Calculated properties

Calculations on ordered SnS0.2Se0.4Te0.4 [I4mm] with MACE-MPA-0 (machine-learned potential) yield a lowest ω_opt(Γ) (< 0 if imaginary) of -88.25 cm⁻¹.